Task: estimate the RPBE result for Mo self-diffusion along the Σ17 (530)[001] symmetric tilt grain boundary in bcc Mo (remark: the same calculation in r2SCAN missed its lab check; may depend on the cell's width).
Answer: Mo SIA migration energy along [3-50] 1.21 eV